{"formula": "Li2PbGeSe4", "sg": "I-42m", "case": "(100) surface, 3.4 Å film", "xc": "HSE06", "CBM depth below vacuum [eV]": 3.70}